Computed values

formula	symmetry	case	theory	result
tetragonal Zn-Pb-Bi compound ZnPbBi2	I-42d	fixed ZnSnBi2 cell	HSE	mean density of states in a window of roughly ±0.2 eV centred on EF 0.092 states/eV per atom
rhombohedral Al2In3P4Sb	R3m	-	r²SCAN	formation energy from the elements -0.38 eV atom⁻¹